Relaxed structures from a DFT study of Y on Ta's site at the 1/2⟨111⟩ edge dislocation in Ta (Im-3m)

They can include metastable forms and reference structures, such as a clean host or a free molecule. Learned potentials proposed many of the starting structures, and made any amorphous part.

The defect in the dipole's cell (Ta413Y), relaxed in PBEsol with the first 233 atoms held:
414
Lattice="32.7401 0 0 0.522 27.8847 -2.6796 0 0 8.0389" pbc="T T T"
Ta 11.855 17.828 -1.352
Ta 6.124 22.392 -1.351
Ta 9.01 22.459 -1.354
Ta 11.891 22.471 -1.352
Ta 3.021 26.77 -1.357
Ta 6.016 26.922 -1.368
Ta 8.977 27.024 -1.365
Ta 6.289 17.736 -1.341
Ta 9.064 17.816 -1.35
Ta 11.919 27.045 -1.347
Ta 14.866 26.98 -1.337
Ta 6.184 5.792 -0.051
Ta 9.29 5.956 -0.074
Ta 5.526 10.532 -0.064
Ta 8.22 10.731 -0.057
Ta 0.45 1.016 0.001
Ta 18.372 1.148 -0.014
Ta 3.452 1.175 -0.011
Ta 6.456 1.334 -0.024
Ta 15.372 1.312 -0.002
Ta 9.433 1.44 -0.022
Ta 12.394 1.43 0
Ta 24.4 5.441 -0.013
Ta 27.278 5.415 -0.011
Ta 30.16 5.448 -0.01
Ta 0.31 5.53 -0.017
Ta 21.514 5.519 -0.007
Ta 3.221 5.647 -0.031
Ta 18.609 5.633 0.006
Ta 15.654 5.775 0.022
Ta 32.836 10.195 -0.029
Ta 2.827 10.346 -0.049
Ta 16.301 10.52 0.037
Ta 13.612 10.721 0.035
Ta 10.917 10.816 -0.008
Ta 5.425 15.317 -0.012
Ta 8.166 15.443 -0.017
Ta 13.68 15.44 -0.005
Ta 10.923 15.487 -0.01
Ta 5.278 20.05 0.007
Ta 8.097 20.133 -0.005
Ta 13.757 20.134 -0.019
Ta 10.927 20.164 -0.012
Ta 5.075 24.625 -0.025
Ta 8.014 24.724 -0.022
Ta 13.852 24.733 -0.004
Ta 10.933 24.766 -0.014
Ta 12.561 5.95 0.053
Ta 7.46 8.271 1.176
Ta 10.058 8.4 1.231
Ta 26.304 3.124 1.326
Ta 29.222 3.143 1.336
Ta 23.382 3.18 1.318
Ta 32.152 3.226 1.341
Ta 20.44 3.291 1.316
Ta 2.375 3.358 1.334
Ta 17.459 3.445 1.331
Ta 5.379 3.523 1.317
Ta 14.437 3.62 1.349
Ta 8.407 3.675 1.308
Ta 11.422 3.705 1.332
Ta 26.337 7.727 1.329
Ta 29.168 7.74 1.324
Ta 23.509 7.775 1.338
Ta 31.992 7.807 1.313
Ta 2.052 7.918 1.29
Ta 4.8 8.064 1.252
Ta 4.556 12.866 1.307
Ta 7.261 13.045 1.297
Ta 10 13.134 1.318
Ta 7.211 17.77 1.335
Ta 9.994 17.827 1.328
Ta 12.784 17.816 1.326
Ta 4.193 22.325 1.336
Ta 7.087 22.419 1.327
Ta 9.971 22.469 1.326
Ta 12.85 22.462 1.329
Ta 4.022 26.824 1.318
Ta 15.854 26.941 1.343
Ta 7.006 26.964 1.311
Ta 9.959 27.041 1.319
Ta 12.899 27.032 1.338
Ta 20.7 7.869 1.353
Ta 17.931 8 1.388
Ta 15.235 8.176 1.435
Ta 15.479 12.982 1.357
Ta 12.756 13.113 1.352
Ta 4.455 17.65 1.35
Ta 12.629 8.385 1.503
Ta 4.202 5.692 2.644
Ta 7.202 5.856 2.614
Ta 10.363 5.958 2.646
Ta 1.011 10.242 2.645
Ta 3.728 10.404 2.624
Ta 6.424 10.602 2.617
Ta 9.121 10.777 2.63
Ta 1.449 1.067 2.677
Ta 4.454 1.229 2.664
Ta 16.371 1.258 2.674
Ta 7.45 1.376 2.654
Ta 13.385 1.398 2.68
Ta 10.42 1.453 2.664
Ta 25.359 5.426 2.667
Ta 28.238 5.42 2.67
Ta 22.477 5.488 2.669
Ta 31.122 5.47 2.668
Ta 1.277 5.566 2.659
Ta 19.581 5.592 2.681
Ta 16.645 5.724 2.694
Ta 13.601 5.907 2.734
Ta 17.199 10.456 2.713
Ta 14.51 10.66 2.716
Ta 11.815 10.803 2.696
Ta 3.613 15.205 2.676
Ta 6.336 15.366 2.664
Ta 14.595 15.405 2.675
Ta 9.084 15.467 2.664
Ta 11.843 15.481 2.672
Ta 6.216 20.083 2.682
Ta 9.04 20.15 2.671
Ta 11.871 20.161 2.666
Ta 3.096 24.533 2.661
Ta 6.058 24.664 2.655
Ta 8.988 24.746 2.66
Ta 14.828 24.707 2.678
Ta 11.906 24.763 2.67
Ta 8.321 8.349 3.827
Ta 5.696 8.124 3.917
Ta 27.276 3.122 4.009
Ta 21.424 3.248 3.995
Ta 24.357 3.154 4
Ta 30.196 3.165 4.017
Ta 0.395 3.265 4.02
Ta 3.371 3.411 4.008
Ta 18.457 3.39 4.005
Ta 6.389 3.582 3.99
Ta 15.448 3.561 4.022
Ta 9.412 3.696 3.997
Ta 12.428 3.689 4.02
Ta 27.281 7.724 4.008
Ta 0.189 7.84 3.988
Ta 21.633 7.833 4.026
Ta 24.45 7.754 4.015
Ta 30.111 7.757 4.001
Ta 2.975 7.963 3.957
Ta 10.906 8.393 4.021
Ta 2.755 12.745 3.994
Ta 5.456 12.93 3.983
Ta 8.17 13.087 3.979
Ta 10.92 13.139 4.009
Ta 13.668 13.081 4.038
Ta 5.37 17.695 4.024
Ta 8.136 17.797 4.011
Ta 10.925 17.831 4.008
Ta 13.711 17.797 4.004
Ta 5.159 22.36 4.012
Ta 8.049 22.442 4.005
Ta 13.809 22.446 4.009
Ta 10.931 22.473 4.006
Ta 2.019 26.716 4.007
Ta 5.021 26.875 3.994
Ta 16.845 26.896 4.022
Ta 7.993 26.998 3.992
Ta 10.939 27.048 4.005
Ta 13.882 27.01 4.021
Ta 18.849 7.953 4.055
Ta 16.126 8.109 4.093
Ta 13.497 8.335 4.184
Ta 17.372 1.202 5.349
Ta 5.456 1.284 5.339
Ta 8.444 1.413 5.335
Ta 26.318 5.417 5.347
Ta 29.198 5.43 5.35
Ta 23.439 5.462 5.347
Ta 32.085 5.498 5.346
Ta 2.246 5.605 5.333
Ta 5.189 5.74 5.317
Ta 8.249 5.922 5.276
Ta 1.921 10.292 5.318
Ta 4.627 10.466 5.299
Ta 7.32 10.672 5.3
Ta 10.018 10.806 5.327
Ta 7.25 15.409 5.342
Ta 10.004 15.482 5.346
Ta 12.814 20.15 5.343
Ta 9.983 20.16 5.349
Ta 4.088 24.581 5.337
Ta 7.038 24.697 5.336
Ta 9.961 24.76 5.342
Ta 32.195 0.968 5.363
Ta 2.45 1.121 5.352
Ta 11.407 1.449 5.353
Ta 14.378 1.357 5.36
Ta 20.549 5.554 5.356
Ta 17.63 5.677 5.368
Ta 14.644 5.837 5.394
Ta 11.507 5.959 5.377
Ta 18.097 10.394 5.388
Ta 15.404 10.589 5.397
Ta 12.712 10.77 5.39
Ta 4.518 15.263 5.351
Ta 12.762 15.465 5.354
Ta 4.345 20.013 5.374
Ta 7.156 20.11 5.358
Ta 12.879 24.753 5.352
Ta 9.189 8.391 6.52
Ta 3.892 8.011 6.624
Ta 6.586 8.191 6.572
Ta 25.331 3.135 6.682
Ta 28.249 3.129 6.692
Ta 22.405 3.211 6.675
Ta 31.172 3.193 6.699
Ta 1.382 3.31 6.697
Ta 19.451 3.338 6.679
Ta 4.373 3.466 6.682
Ta 16.456 3.501 6.696
Ta 7.401 3.637 6.664
Ta 10.419 3.708 6.684
Ta 13.432 3.663 6.708
Ta 25.393 7.737 6.691
Ta 28.225 7.728 6.686
Ta 22.569 7.802 6.701
Ta 31.052 7.78 6.677
Ta 1.123 7.877 6.66
Ta 19.771 7.909 6.722
Ta 3.656 12.804 6.67
Ta 6.357 12.991 6.659
Ta 14.575 13.037 6.719
Ta 9.083 13.117 6.666
Ta 11.839 13.132 6.7
Ta 17.023 8.051 6.76
Ta 14.357 8.252 6.83
Ta 11.758 8.401 6.805
Ta 25.498 17.121 -1.391
Ta 22.805 17.287 -1.405
Ta 20.105 17.483 -1.389
Ta 17.386 17.645 -1.373
Ta 14.633 17.767 -1.358
Ta 23.537 22.056 -1.395
Ta 20.557 22.211 -1.368
Ta 17.651 22.331 -1.36
Ta 14.767 22.424 -1.351
Ta 26.809 26.448 -1.351
Ta 23.823 26.544 -1.36
Ta 20.833 26.687 -1.351
Ta 28.192 17.059 -1.325
Ta 30.896 17.21 -1.313
Ta 0.847 17.416 -1.308
Ta 3.55 17.597 -1.325
Ta 26.708 21.942 -1.295
Ta 29.99 21.972 -1.303
Ta 33.029 22.151 -1.33
Ta 3.225 22.287 -1.339
Ta 29.771 26.476 -1.342
Ta 32.759 26.611 -1.345
Ta 17.837 26.848 -1.34
Ta 24.714 19.589 -0.26
Ta 22.072 19.765 -0.095
Ta 19.353 19.93 -0.06
Ta 27.275 0.843 -0.01
Ta 24.33 0.88 -0.026
Ta 30.218 0.892 0.004
Ta 21.364 0.994 -0.024
Ta 24.494 10.088 -0.008
Ta 27.282 10.053 -0.012
Ta 30.071 10.089 -0.016
Ta 21.73 10.19 0.003
Ta 18.999 10.336 0.021
Ta 27.289 14.729 -0.015
Ta 24.544 14.808 -0.038
Ta 30.039 14.792 0.017
Ta 21.827 14.956 -0.04
Ta 32.753 14.955 0.009
Ta 2.713 15.143 0
Ta 19.129 15.143 -0.024
Ta 16.416 15.31 -0.01
Ta 27.341 19.441 -0.034
Ta 2.5 19.925 0.037
Ta 16.57 20.049 -0.029
Ta 25.768 24.221 -0.004
Ta 28.816 24.192 -0.001
Ta 22.735 24.337 -0.018
Ta 31.836 24.318 -0.003
Ta 2.101 24.483 -0.013
Ta 19.742 24.502 -0.006
Ta 16.781 24.638 0.001
Ta 29.916 19.54 0.147
Ta 32.529 19.761 0.065
Ta 26.36 12.399 1.327
Ta 29.122 12.413 1.333
Ta 23.61 12.48 1.32
Ta 31.871 12.52 1.329
Ta 20.883 12.622 1.331
Ta 1.854 12.683 1.319
Ta 18.179 12.796 1.344
Ta 26.393 17.05 1.303
Ta 23.693 17.226 1.263
Ta 21.007 17.42 1.286
Ta 18.294 17.591 1.299
Ta 15.555 17.734 1.318
Ta 28.006 21.922 1.327
Ta 24.468 22.076 1.256
Ta 1.273 22.199 1.348
Ta 21.527 22.16 1.306
Ta 18.619 22.297 1.319
Ta 15.727 22.395 1.327
Ta 27.793 26.438 1.342
Ta 24.827 26.5 1.32
Ta 30.763 26.516 1.341
Ta 21.828 26.637 1.323
Ta 1.019 26.663 1.333
Ta 18.83 26.797 1.335
Ta 29.086 17.09 1.362
Ta 31.794 17.277 1.371
Ta 1.741 17.482 1.369
Ta 31.045 22.046 1.361
Y 25.631 19.729 2.479
Ta 25.451 14.769 2.649
Ta 22.729 14.901 2.638
Ta 22.866 19.675 2.551
Ta 20.242 19.878 2.621
Ta 17.499 20.01 2.644
Ta 28.253 0.847 2.676
Ta 25.312 0.858 2.658
Ta 31.204 0.927 2.685
Ta 22.354 0.953 2.654
Ta 19.368 1.097 2.662
Ta 22.648 10.15 2.679
Ta 25.421 10.068 2.67
Ta 28.212 10.057 2.668
Ta 30.996 10.118 2.66
Ta 19.904 10.283 2.694
Ta 28.205 14.74 2.68
Ta 30.946 14.836 2.696
Ta 0.911 15.019 2.686
Ta 20.027 15.079 2.651
Ta 17.321 15.255 2.665
Ta 0.676 19.822 2.739
Ta 3.423 19.974 2.705
Ta 14.694 20.11 2.658
Ta 26.797 24.182 2.658
Ta 29.809 24.211 2.688
Ta 23.754 24.296 2.661
Ta 20.733 24.449 2.671
Ta 32.832 24.368 2.678
Ta 17.764 24.597 2.68
Ta 28.241 19.406 2.775
Ta 30.779 19.625 2.793
Ta 24.525 12.446 4
Ta 27.282 12.393 4.009
Ta 30.041 12.44 4.011
Ta 21.789 12.57 4.005
Ta 32.781 12.57 4.007
Ta 19.079 12.737 4.02
Ta 16.379 12.92 4.032
Ta 27.3 17.055 4.026
Ta 29.997 17.147 4.045
Ta 24.596 17.164 3.964
Ta 21.907 17.348 3.964
Ta 2.643 17.544 4.04
Ta 19.199 17.535 3.978
Ta 16.472 17.69 3.993
Ta 22.56 22.095 3.968
Ta 32.022 22.101 4.047
Ta 2.252 22.242 4.026
Ta 19.588 22.259 4
Ta 16.69 22.364 4.003
Ta 25.826 26.473 3.992
Ta 28.782 26.454 4.018
Ta 22.828 26.583 3.998
Ta 31.753 26.555 4.018
Ta 19.83 26.741 4.012
Ta 32.689 17.346 4.055
Ta 28.84 21.912 4.064
Ta 25.644 22.083 4.12
Ta 23.828 19.627 5.197
Ta 26.294 0.849 5.344
Ta 23.343 0.912 5.333
Ta 20.368 1.042 5.338
Ta 26.351 10.056 5.348
Ta 29.142 10.07 5.346
Ta 31.918 10.153 5.336
Ta 26.362 14.748 5.337
Ta 23.63 14.846 5.318
Ta 20.924 15.02 5.325
Ta 18.223 15.2 5.34
Ta 26.47 19.521 5.301
Ta 21.166 19.826 5.288
Ta 18.426 19.973 5.317
Ta 15.633 20.081 5.335
Ta 21.733 24.389 5.344
Ta 29.235 0.868 5.359
Ta 23.569 10.117 5.355
Ta 20.814 10.233 5.368
Ta 29.124 14.761 5.371
Ta 31.85 14.893 5.372
Ta 1.813 15.081 5.363
Ta 15.505 15.359 5.353
Ta 1.584 19.876 5.405
Ta 27.79 24.176 5.351
Ta 24.757 24.272 5.361
Ta 30.816 24.256 5.365
Ta 1.103 24.425 5.351
Ta 18.747 24.551 5.357
Ta 15.801 24.675 5.359
Ta 29.047 19.478 5.503
Ta 31.641 19.688 5.45
Ta 25.442 12.419 6.682
Ta 28.202 12.397 6.691
Ta 22.699 12.523 6.682
Ta 30.956 12.476 6.69
Ta 0.949 12.625 6.683
Ta 19.981 12.68 6.696
Ta 17.279 12.856 6.708

The defect in the dipole's cell (Ta413Y), relaxed in PBEsol with the first 233 atoms held:
414
Lattice="32.7401 0 0 0.522 27.8847 -2.6796 0 0 8.0389" pbc="T T T"
Ta 11.855 17.828 -1.352
Ta 14.636 17.769 -1.359
Ta 14.77 22.425 -1.352
Ta 9.01 22.459 -1.354
Ta 11.891 22.471 -1.352
Ta 6.016 26.922 -1.368
Ta 8.977 27.024 -1.365
Ta 6.289 17.736 -1.341
Ta 9.064 17.816 -1.35
Ta 11.919 27.045 -1.347
Ta 14.866 26.98 -1.337
Ta 6.184 5.792 -0.051
Ta 9.29 5.956 -0.074
Ta 5.526 10.532 -0.064
Ta 8.22 10.731 -0.057
Ta 18.372 1.148 -0.014
Ta 3.452 1.175 -0.011
Ta 6.456 1.334 -0.024
Ta 15.372 1.312 -0.002
Ta 9.433 1.44 -0.022
Ta 12.394 1.43 0
Ta 24.4 5.441 -0.013
Ta 27.278 5.415 -0.011
Ta 30.16 5.448 -0.01
Ta 0.31 5.53 -0.017
Ta 21.514 5.519 -0.007
Ta 3.221 5.647 -0.031
Ta 18.609 5.633 0.006
Ta 15.654 5.775 0.022
Ta 24.496 10.09 -0.008
Ta 27.282 10.057 -0.012
Ta 30.071 10.093 -0.016
Ta 21.73 10.191 0.004
Ta 32.836 10.195 -0.029
Ta 2.827 10.346 -0.049
Ta 18.999 10.337 0.022
Ta 16.301 10.52 0.037
Ta 13.612 10.721 0.035
Ta 10.917 10.816 -0.008
Ta 5.425 15.317 -0.012
Ta 16.416 15.313 -0.011
Ta 8.166 15.443 -0.017
Ta 13.68 15.44 -0.005
Ta 10.923 15.487 -0.01
Ta 8.097 20.133 -0.005
Ta 13.757 20.134 -0.019
Ta 10.927 20.164 -0.012
Ta 8.014 24.724 -0.022
Ta 13.852 24.733 -0.004
Ta 10.933 24.766 -0.014
Ta 12.561 5.95 0.053
Ta 7.46 8.271 1.176
Ta 10.058 8.4 1.231
Ta 20.44 3.291 1.316
Ta 2.375 3.358 1.334
Ta 17.459 3.445 1.331
Ta 5.379 3.523 1.317
Ta 14.437 3.62 1.349
Ta 8.407 3.675 1.308
Ta 11.422 3.705 1.332
Ta 26.337 7.727 1.329
Ta 29.168 7.74 1.324
Ta 23.509 7.775 1.338
Ta 31.992 7.807 1.313
Ta 2.052 7.918 1.29
Ta 4.8 8.064 1.252
Ta 20.884 12.626 1.33
Ta 1.853 12.686 1.319
Ta 18.179 12.797 1.345
Ta 4.556 12.866 1.307
Ta 7.261 13.045 1.297
Ta 10 13.134 1.318
Ta 15.557 17.735 1.316
Ta 7.211 17.77 1.335
Ta 9.994 17.827 1.328
Ta 12.784 17.816 1.326
Ta 7.087 22.419 1.327
Ta 15.732 22.398 1.326
Ta 9.971 22.469 1.326
Ta 12.85 22.462 1.329
Ta 15.854 26.941 1.343
Ta 7.006 26.964 1.311
Ta 9.959 27.041 1.319
Ta 12.899 27.032 1.338
Ta 20.7 7.869 1.353
Ta 17.931 8 1.388
Ta 15.235 8.176 1.435
Ta 15.479 12.982 1.357
Ta 12.756 13.113 1.352
Ta 12.629 8.385 1.503
Ta 4.202 5.692 2.644
Ta 7.202 5.856 2.614
Ta 10.363 5.958 2.646
Ta 1.011 10.242 2.645
Ta 3.728 10.404 2.624
Ta 6.424 10.602 2.617
Ta 9.121 10.777 2.63
Ta 4.454 1.229 2.664
Ta 16.371 1.258 2.674
Ta 7.45 1.376 2.654
Ta 13.385 1.398 2.68
Ta 10.42 1.453 2.664
Ta 25.359 5.426 2.667
Ta 28.238 5.42 2.67
Ta 22.477 5.488 2.669
Ta 31.122 5.47 2.668
Ta 1.277 5.566 2.659
Ta 19.581 5.592 2.681
Ta 16.645 5.724 2.694
Ta 13.601 5.907 2.734
Ta 25.423 10.071 2.669
Ta 28.213 10.061 2.667
Ta 30.996 10.12 2.661
Ta 22.649 10.151 2.679
Ta 19.905 10.285 2.695
Ta 17.199 10.456 2.713
Ta 14.51 10.66 2.716
Ta 11.815 10.803 2.696
Ta 17.322 15.259 2.665
Ta 6.336 15.366 2.664
Ta 14.595 15.405 2.675
Ta 9.084 15.467 2.664
Ta 11.843 15.481 2.672
Ta 9.04 20.15 2.671
Ta 14.699 20.112 2.657
Ta 11.871 20.161 2.666
Ta 8.988 24.746 2.66
Ta 14.828 24.707 2.678
Ta 11.906 24.763 2.67
Ta 8.321 8.349 3.827
Ta 5.696 8.124 3.917
Ta 3.371 3.411 4.008
Ta 18.457 3.39 4.005
Ta 6.389 3.582 3.99
Ta 15.448 3.561 4.022
Ta 9.412 3.696 3.997
Ta 12.428 3.689 4.02
Ta 27.281 7.724 4.008
Ta 0.189 7.84 3.988
Ta 21.633 7.833 4.026
Ta 24.45 7.754 4.015
Ta 30.111 7.757 4.001
Ta 2.975 7.963 3.957
Ta 10.906 8.393 4.021
Ta 2.755 12.745 3.994
Ta 19.079 12.739 4.021
Ta 5.456 12.93 3.983
Ta 16.379 12.921 4.033
Ta 8.17 13.087 3.979
Ta 10.92 13.139 4.009
Ta 13.668 13.081 4.038
Ta 16.476 17.695 3.991
Ta 8.136 17.797 4.011
Ta 10.925 17.831 4.008
Ta 13.711 17.797 4.004
Ta 8.049 22.442 4.005
Ta 13.809 22.446 4.009
Ta 10.931 22.473 4.006
Ta 16.845 26.896 4.022
Ta 7.993 26.998 3.992
Ta 10.939 27.048 4.005
Ta 13.882 27.01 4.021
Ta 18.849 7.953 4.055
Ta 16.126 8.109 4.093
Ta 13.497 8.335 4.184
Ta 17.372 1.202 5.349
Ta 5.456 1.284 5.339
Ta 8.444 1.413 5.335
Ta 26.318 5.417 5.347
Ta 29.198 5.43 5.35
Ta 23.439 5.462 5.347
Ta 32.085 5.498 5.346
Ta 2.246 5.605 5.333
Ta 5.189 5.74 5.317
Ta 8.249 5.922 5.276
Ta 26.352 10.06 5.348
Ta 29.143 10.073 5.346
Ta 31.918 10.155 5.336
Ta 1.921 10.292 5.318
Ta 4.627 10.466 5.299
Ta 7.32 10.672 5.3
Ta 10.018 10.806 5.327
Ta 18.225 15.203 5.339
Ta 7.25 15.409 5.342
Ta 10.004 15.482 5.346
Ta 12.814 20.15 5.343
Ta 15.638 20.085 5.333
Ta 9.983 20.16 5.349
Ta 7.038 24.697 5.336
Ta 9.961 24.76 5.342
Ta 11.407 1.449 5.353
Ta 14.378 1.357 5.36
Ta 20.549 5.554 5.356
Ta 17.63 5.677 5.368
Ta 14.644 5.837 5.394
Ta 11.507 5.959 5.377
Ta 23.571 10.117 5.355
Ta 20.815 10.236 5.369
Ta 18.097 10.394 5.388
Ta 15.404 10.589 5.397
Ta 12.712 10.77 5.39
Ta 4.518 15.263 5.351
Ta 15.508 15.362 5.352
Ta 12.762 15.465 5.354
Ta 7.156 20.11 5.358
Ta 15.805 24.675 5.359
Ta 12.879 24.753 5.352
Ta 9.189 8.391 6.52
Ta 3.892 8.011 6.624
Ta 6.586 8.191 6.572
Ta 1.382 3.31 6.697
Ta 19.451 3.338 6.679
Ta 4.373 3.466 6.682
Ta 16.456 3.501 6.696
Ta 7.401 3.637 6.664
Ta 10.419 3.708 6.684
Ta 13.432 3.663 6.708
Ta 25.393 7.737 6.691
Ta 28.225 7.728 6.686
Ta 22.569 7.802 6.701
Ta 31.052 7.78 6.677
Ta 1.123 7.877 6.66
Ta 19.771 7.909 6.722
Ta 19.98 12.682 6.695
Ta 3.656 12.804 6.67
Ta 17.279 12.858 6.708
Ta 6.357 12.991 6.659
Ta 14.575 13.037 6.719
Ta 9.083 13.117 6.666
Ta 11.839 13.132 6.7
Ta 17.023 8.051 6.76
Ta 14.357 8.252 6.83
Ta 11.758 8.401 6.805
Ta 26.525 21.878 -1.496
Ta 25.495 17.113 -1.393
Ta 22.802 17.304 -1.398
Ta 20.115 17.492 -1.387
Ta 17.392 17.647 -1.372
Ta 23.485 22.071 -1.387
Ta 20.546 22.208 -1.369
Ta 17.649 22.329 -1.358
Ta 6.129 22.392 -1.351
Ta 26.801 26.433 -1.354
Ta 23.817 26.538 -1.354
Ta 29.777 26.501 -1.356
Ta 32.767 26.616 -1.35
Ta 3.027 26.776 -1.36
Ta 28.2 17.031 -1.339
Ta 30.902 17.208 -1.309
Ta 0.846 17.421 -1.31
Ta 3.549 17.598 -1.326
Ta 30.06 21.977 -1.305
Ta 33.064 22.154 -1.33
Ta 3.24 22.287 -1.341
Ta 20.824 26.692 -1.348
Ta 17.833 26.85 -1.339
Ta 24.74 19.587 -0.163
Ta 27.303 19.367 -0.083
Ta 22.091 19.778 -0.075
Ta 19.359 19.927 -0.052
Ta 27.272 0.837 -0.01
Ta 24.327 0.879 -0.023
Ta 30.218 0.89 0.001
Ta 0.451 1.019 -0.003
Ta 21.362 0.998 -0.021
Ta 27.284 14.721 -0.017
Ta 24.535 14.801 -0.044
Ta 30.044 14.782 0.016
Ta 21.828 14.969 -0.033
Ta 32.756 14.957 0.008
Ta 2.715 15.143 -0.001
Ta 19.128 15.145 -0.025
Ta 2.501 19.925 0.031
Ta 5.283 20.049 0.006
Ta 16.572 20.048 -0.029
Ta 25.746 24.202 -0.041
Ta 22.721 24.34 -0.014
Ta 28.854 24.294 -0.044
Ta 31.851 24.324 -0.01
Ta 2.115 24.491 -0.019
Ta 19.73 24.504 -0.004
Ta 5.081 24.627 -0.024
Ta 16.777 24.64 0
Ta 32.522 19.765 0.056
Ta 29.905 19.507 0.164
Ta 26.304 3.127 1.326
Ta 29.221 3.143 1.334
Ta 23.383 3.183 1.319
Ta 32.152 3.228 1.339
Ta 26.36 12.396 1.322
Ta 29.125 12.409 1.331
Ta 23.607 12.482 1.321
Ta 31.874 12.52 1.331
Ta 26.394 17.048 1.297
Ta 23.695 17.236 1.281
Ta 21.011 17.43 1.288
Ta 4.458 17.648 1.348
Ta 18.303 17.598 1.303
Y 27.786 21.912 1.331
Ta 24.446 22.014 1.288
Ta 1.3 22.199 1.345
Ta 21.514 22.164 1.309
Ta 4.202 22.324 1.335
Ta 18.612 22.29 1.318
Ta 27.788 26.445 1.329
Ta 24.814 26.504 1.322
Ta 30.765 26.521 1.335
Ta 21.823 26.642 1.327
Ta 1.024 26.669 1.329
Ta 4.026 26.827 1.317
Ta 18.83 26.798 1.337
Ta 29.097 17.066 1.361
Ta 31.796 17.279 1.377
Ta 1.743 17.483 1.366
Ta 31.114 22.048 1.359
Ta 25.591 19.482 2.489
Ta 25.443 14.76 2.64
Ta 22.726 14.909 2.644
Ta 22.981 19.722 2.594
Ta 20.276 19.881 2.618
Ta 17.505 20.011 2.646
Ta 25.309 0.861 2.656
Ta 28.25 0.857 2.679
Ta 31.208 0.934 2.685
Ta 22.357 0.95 2.655
Ta 1.452 1.071 2.675
Ta 19.368 1.099 2.663
Ta 28.206 14.725 2.675
Ta 30.95 14.833 2.698
Ta 0.914 15.022 2.684
Ta 20.027 15.086 2.651
Ta 3.615 15.203 2.675
Ta 0.675 19.822 2.726
Ta 3.421 19.97 2.701
Ta 6.22 20.081 2.681
Ta 29.819 24.218 2.697
Ta 23.722 24.295 2.663
Ta 26.712 24.286 2.703
Ta 32.852 24.371 2.669
Ta 3.107 24.537 2.659
Ta 20.721 24.457 2.673
Ta 17.758 24.597 2.679
Ta 6.063 24.666 2.655
Ta 28.188 19.374 2.771
Ta 30.752 19.628 2.809
Ta 27.276 3.127 4.009
Ta 24.359 3.159 4
Ta 30.195 3.168 4.017
Ta 0.394 3.266 4.02
Ta 21.425 3.251 3.995
Ta 24.521 12.445 4
Ta 27.281 12.39 4.005
Ta 30.043 12.438 4.012
Ta 21.787 12.573 4.005
Ta 32.784 12.572 4.008
Ta 27.29 17.022 3.998
Ta 24.59 17.172 3.965
Ta 21.908 17.37 3.965
Ta 2.642 17.544 4.039
Ta 19.21 17.547 3.978
Ta 5.372 17.694 4.023
Ta 25.509 21.952 3.961
Ta 22.492 22.122 3.984
Ta 32.071 22.103 4.039
Ta 2.269 22.244 4.023
Ta 19.574 22.252 3.994
Ta 5.166 22.36 4.011
Ta 16.687 22.364 4.004
Ta 28.773 26.44 4.011
Ta 25.799 26.489 4.012
Ta 22.819 26.591 4.007
Ta 31.765 26.557 4.011
Ta 2.026 26.72 4.004
Ta 19.827 26.746 4.015
Ta 5.024 26.878 3.993
Ta 29.996 17.143 4.05
Ta 32.689 17.353 4.055
Ta 29.038 21.894 4.156
Ta 26.462 19.444 5.183
Ta 23.87 19.66 5.242
Ta 23.34 0.919 5.331
Ta 26.294 0.853 5.338
Ta 20.365 1.048 5.34
Ta 26.36 14.737 5.331
Ta 23.63 14.855 5.319
Ta 20.926 15.028 5.328
Ta 21.187 19.832 5.291
Ta 18.434 19.972 5.318
Ta 27.781 24.149 5.348
Ta 24.736 24.238 5.333
Ta 1.12 24.433 5.343
Ta 4.099 24.585 5.336
Ta 29.236 0.869 5.36
Ta 32.194 0.969 5.361
Ta 2.451 1.123 5.351
Ta 29.127 14.751 5.366
Ta 31.853 14.896 5.373
Ta 1.814 15.084 5.361
Ta 31.629 19.702 5.443
Ta 1.584 19.877 5.399
Ta 4.351 20.012 5.371
Ta 30.831 24.259 5.36
Ta 21.714 24.401 5.35
Ta 18.74 24.553 5.358
Ta 29.031 19.468 5.531
Ta 25.332 3.136 6.683
Ta 28.249 3.13 6.691
Ta 22.405 3.215 6.676
Ta 31.173 3.194 6.698
Ta 25.439 12.416 6.68
Ta 28.203 12.394 6.687
Ta 22.695 12.526 6.682
Ta 30.961 12.476 6.691
Ta 0.952 12.625 6.683
